Computed values

When the (100) surface of HfTiO4 (Pmn21) (7.8 Å film) is calculated with HSE06, the electron affinity χ is 2.91 eV.
When GeTi$_{2}$O$_{6}$(0 0 1) (C2) (17.8 Å thick film) is calculated with PBE, the electron affinity χ is 3.64 eV.
We ran HSEsol on Al$_{2}$CS(11$\bar{2}$0) (R3m) (5.1 Å thick film) (remark: doubtful: the step to a band edge, which was taken from another method's bands, may not hold here) and found that its electron affinity χ is 4.17 eV.
When the (110) surface of AlSb (F-43m) (17.6 Å film) is calculated with HSE06, the electron affinity χ is 3.92 eV. Measurements on the (110) surface of AlSb (F-43m) find an electron affinity of 3.65 eV (single crystal, (110) face, photoelectric threshold minus gap).
When a (1 0 0)-oriented surface of potassium gallium fluoride (KGaF$_{4}$) (I$\bar{4}$m2) (3.7 Å thick film) is calculated with PBEsol, the electron affinity χ is 3.48 eV.
When a sheet of MoTe2 is calculated with HSE06, the electron affinity χ is 3.47 eV.
We ran LDA on ordered AlP$_{0.25}$As$_{0.5}$Sb$_{0.25}$(0 1 0) (Cm) (10.2 Å thick film) and found that its electron affinity χ is 4.79 eV.
When Ga$_{2}$AlSbAs$_{2}$(11$\bar{2}$0) (P3m1) (4.1 Å thick film) is calculated with PBEsol, the electron affinity χ is 3.75 eV.